We ran r2SCAN on Sb substituting for Si at the (114)[1-10] symmetric tilt grain boundary in C11b MoSi2 (substituting for Si 3.5 Å from the boundary plane, one solute atom per 0.81 nm²) (remark: not checked against measurements) and found that its energy of the segregated solute minus that of the solute on a substitutional site in bulk MoSi2 is -0.11 eV. We ran r2SCAN on Cl substituting for Si at the coincidence interface of tetragonal MoSi2(110) with N-terminated TiN(111) (one solute atom per 0.71 nm², matched at 4:9 surface cells, rotated by 0.1°, TiN strained by 0.9% and 0.6%) (remark: not checked against measurements; an idealized interface, with no sites tried inside the TiN) and found that its min E_seg vs. substitutional solute in bulk MoSi2 (E_seg < 0: segregation favored) is -3.13 eV.